crystal & symmetry & case & theory & remark & result & expt. \\
\hline
PtFe & R3̄m & - & PBE & - & lattice constant a 2.728 Å; lattice constant c 13.14 Å; density 14.76 g/cm³; mean distance to the nearest neighbour 2.698 Å; shortest distance between two atoms 2.698 Å & PtFe (tetraferroplatinum, tetragonal, P4/mmm): density 15.16 g/cm³ \\
YInAl₂O₆ & Imm2 & - & PBEsol & - & hole mass (harmonic mean over directions) 1.496 m_e; energy of mixing from YAlO3 and InAlO3 in the Imma structure 10.62 meV/atom & - \\
ferroselite (FeSe₂) & - & (100) slab, 11.8 Å film & MACE-MPA-0 (machine-learned potential) & - & surface energy 1.16 J/m2 & - \\
B₃P₂Sb(112̄0) surface & P3m1 & 10.2 Å film & LDA & - & work function 4.81 eV & - \\
ordered Si₁.₅Ge₀.₅C & P2₁ & phosphorus-on-carbon substitution (P_C) (site 1 of 2), 1 in 8 & PBE & doubtful & net spin moment of the cell 0.259 μB; largest spin moment on one atom 0.006 μB & - \\
ZnSiN₂(112̄0) surface & R3̄m & 4.3 Å film & PBE & doubtful: the cell's symmetry or starting geometry may have kept it from a lower structure & work function 4.49 eV & - \\
corundum-type In₂O₃(101̄1) surface & R3̄c & 4.6 Å film & HSE06@PBE & - & computed band gap 2.38 eV & bulk In2O3 (corundum type, R-3c): band gap 3.0 eV (approximate) \\
Ti6CN5 & P-1 & B substituting for N (site 1 of 3), 1 in 10 & PET-MAD-S 1.6 (machine-learned potential) & - & substitution energy 2.47 eV & - \\
RbCuTe & P4/nmm & (100) surface, 9.4 Å film & MACE-MPA-0+D3(BJ) (machine-learned potential) & - & surface energy 0.37 J/m2 & - \\
ordered Mg₀.₅Zn₀.₅O(010) surface & Cm & 6.5 Å film & PBE0@PBE & - & computed band gap 4.64 eV & Mg0.5Zn0.5O (alloy): band gap 4.5 eV (film, metastable solid solution) \\
Sn₂SSeTe₂ & P3m1 & neutral vacant tellurium site (Va_Te) (site 1 of 2), 24-atom cell, from the pure elements & SevenNet-l3i5 (machine-learned potential) & doubtful: it includes the strain energy of another functional's geometry & formation energy -0.22 eV & - \\
W₃MoGeSi₇ & Pm & aluminum-on-silicon substitution (Al_Si) (site 6 of 7), 14.3% Al & r²SCAN & - & density of states within about 0.4 eV of the Fermi level 0.237 states/eV per atom & - \\
L10 PdPt(101) surface & P4/mmm & 6.7 Å film & r2SCAN+D3(BJ)-ATM & - & surface energy 1.91 J/m2 & - \\
TiTaRu₂(110) surface & P4/mmm & 4.3 Å film & AM05 & - & work function 3.96 eV & - \\
CsGaS₂-mC16(001) surface & - & 8.3 Å film & r²SCAN & - & mean distance to the nearest neighbour 2.541 Å; distance between the film's outermost nuclei 7.292 Å; shortest distance between two atoms 2.093 Å & - \\
ordered Sn₀.₅Ge₀.₃Si₀.₂ & R3m & aluminum-on-tin substitution (Al_Sn) (next to 3 Ge and 1 Sn), 6.67% Al & PBE & - & density of states within about 0.4 eV of the Fermi level 0.133 states/eV per atom & - \\